DFT results

At the HSE06 level, the Y–Ga complex (YAl–GaAl) in alpha-Al2O3 (R-3c, No. 167) (charge -1, spin 1/2, about C1 symmetry, nucleus: O with 3 Al at 1.84 to 1.94 Å and 1 Ga at 1.94 Å, 1.94 Å from the atom with the most spin) (remark: this charge is never the stable one) shows a ¹⁷O HFC principal value Aii (lowest in magnitude) of -111 MHz, a principal component of A(¹⁷O) with the second-largest magnitude of -111 MHz, a largest-magnitude principal value of the ¹⁷O hyperfine tensor of -147 MHz and a core-polarization contribution to the ¹⁷O isotropic hyperfine coupling constant of 7.71 MHz. At the HSE06 level, Ta on Hf's site in HfZrO4 (Pc) (polar orthorhombic phase, Hf and Zr in alternate (001) planes, charge -1, spin 1, about C1 symmetry, nucleus: O with 2 Zr at 2.12 to 2.25 Å, 1 Hf at 2.16 Å and 1 Ta at 2.17 Å, 2.17 Å from the atom with the most spin) shows a ¹⁷O HFC principal value Aii (lowest in magnitude) of 0.36 MHz, a principal component of A(¹⁷O) with the second-largest magnitude of -3.77 MHz, a largest-magnitude principal value of the ¹⁷O hyperfine tensor of 4.94 MHz and a core-polarization contribution to the ¹⁷O isotropic hyperfine coupling constant of 1.58 MHz. At the HSE06 level, Pb incorporated on the Zr sublattice (PbZr) in monoclinic ZrO2 (P2_1/c, No. 14) (charge -1, spin 1/2, about C1 symmetry, nucleus: O with 3 Zr at 2.13 to 2.23 Å and 1 Pb at 2.38 Å, 2.38 Å from the atom with the most spin) (remark: this charge is never the stable one) shows a ¹⁷O HFC principal value Aii (lowest in magnitude) of -22.5 MHz, a principal component of A(¹⁷O) with the second-largest magnitude of -22.5 MHz, a largest-magnitude principal value of the ¹⁷O hyperfine tensor of -55.0 MHz and a core-polarization contribution to the ¹⁷O isotropic hyperfine coupling constant of 8.71 MHz. According to HSE06, W incorporated on the Hf sublattice (WHf) in Hf1 O2 (Pca2_1, No. 29) (charge 0, spin 1, about C1 symmetry, nucleus: O with 1 W at 2.09 Å and 3 Hf at 2.13 to 2.25 Å, 2.09 Å from the atom with the most spin) (remark: the electron may be partly the host's own) has a ¹⁷O HFC principal value Aii (lowest in magnitude) of 0.42 MHz, a principal component of A(¹⁷O) with the second-largest magnitude of -3.66 MHz, a largest-magnitude principal value of the ¹⁷O hyperfine tensor of 6.18 MHz and a core-polarization contribution to the ¹⁷O isotropic hyperfine coupling constant of 1.37 MHz.